| Crystal | System | Theory | Remark | ν̃_harm [1/cm] | Harmonic frequency of the deuterated isotopologue (D replacing H) [1/cm] |
|---|---|---|---|---|---|
| SiO$_{2}$(101) (α-cristobalite, 4.9 single silanols/nm²) | band of the Si-O stretch of OH bonded to Si (one mode per cell) at the reacting site after the step B-O-H* + Hf(NMe2)4 → B-O-Hf(NMe2)3* + HNMe2 (earlier: BCl3 binds at O-H and loses Cl as HCl, then H2O replaces the grafted group's Cl with OH, releasing HCl (twice)), 1.6 nm² surface cell | r²SCAN+rVV10 | such values missed their lab check in r2SCAN+rVV10; the product may have lower forms | 977 | 977 |